| Compound | Space group | Method | Softest optical mode frequency at q = 0 (negative if unstable) [cm-1] |
|---|---|---|---|
| zinc monoxide | P42/mmc, No. 131 | rigid-ion Morse (force field) | 103.4 |
| WMoO6 | P4mm | PET-OMat-S (machine-learned potential) | -128.9 |